Computed values

1. (101)-oriented alpha-cristobalite SiO2 with a silanol number of 4.9 OH/nm2 (all single silanols), reaction O-SiH(NMe2)(OH)* + H2O → O-SiH(OH)2* + HNMe2 (co-reactant's ligand exchange; following O-H* + SiH(NMe2)3 → O-SiH(NMe2)2* + HNMe2 and then O-SiH(NMe2)2* + H2O → O-SiH(NMe2)(OH)* + HNMe2; the grafted Si is bonded to one O of the surface), slab area 1.63 nm² per cell: rev-vdW-DF2//r2SCAN+rVV10 (remark: r2SCAN+rVV10 missed its lab check on barriers; a higher saddle may lie on the way; the path ends above the lowest product, and the step's own rise may be far lower) maximum rise in energy from any state to a later one on the full reaction and desorption profile 0.92 eV
2. hydroxylated monoclinic HfO2(-111), with 2.3 terminal OH and 2.3 bridging OH per nm², reaction O-H* + (O)2Hf(NEtMe)2* → (O)3Hf(NEtMe)* + HNEtMe (later ligand exchange; following O-H* + Hf(NEtMe)4 → O-Hf(NEtMe)3* + HNEtMe and then O-H* + O-Hf(NEtMe)3* → (O)2Hf(NEtMe)2* + HNEtMe; the grafted Hf is bonded to three O of the surface), 1.31 nm² cell: rev-vdW-DF2//r2SCAN+rVV10 (remark: r2SCAN+rVV10 missed its lab check on barriers; a lower path may exist; the path ends above the lowest product, and the step's own rise may be far lower) maximum uphill energy along the full pathway through desorption, from any state to any later one 2.25 eV